Mg2Zn2SnGeO8 in C2/m | DFT-LDA (remark: doubtful: it includes the strain energy of another functional's geometry) | formation energy from the elements -2.3 eV/atom
orthorhombic AlLa2Si in Pmc21 | HSE06 hybrid DFT | formation energy from the elements -0.7 eV/atom
rhombohedral SnZn3 in R-3m | DFT-LDA (remark: doubtful: it includes the strain energy of another functional's geometry) | formation energy from the elements 0.2 eV/atom
ZrCu6Al in P4/mmm | WC (remark: doubtful: it includes the strain energy of another functional's geometry) | formation energy from the elements -0.1 eV/atom
Sc2Au2CuZnAl2 in P-4m2 | HSE06 hybrid DFT | formation energy from the elements -0.6 eV/atom
cubic SrGeBr6 in Fm-3m | DFT (PBEsol) | formation energy from the elements -1.0 eV/atom
tetragonal Zn4AuCu3 in P4/mmm | DFT-LDA | formation energy from the elements -0.1 eV/atom
orthorhombic InZn2Ca2 in Immm | r2SCAN meta-GGA | formation energy from the elements -0.4 eV/atom